Simulation summary

With r2SCAN molecular dynamics, we obtain for the recoil ejection of NH from the surface of GaN(10-10), with one OH on each top Ga and one H on each top N (kick along the outward normal to the group NH as a whole, which has 3 N-Ga bonds to the surface and whose N lies 2.22 Å below the highest atom, 0.99 nm² cell at 0 K, one trajectory after a recoil of 8.318 eV) a kinetic energy of the NH centre-of-mass motion normal to the surface after 108.05 fs of 0.30 eV, a kinetic energy of the NH centre-of-mass motion normal to the surface after 131.03 fs of 0.49 eV, a kinetic energy of the NH centre-of-mass motion normal to the surface after 149.52 fs of 0.54 eV, a kinetic energy of the NH centre-of-mass motion normal to the surface after 168.84 fs of 0.53 eV and a kinetic energy of the NH centre-of-mass motion normal to the surface after 187.89 fs of 0.52 eV.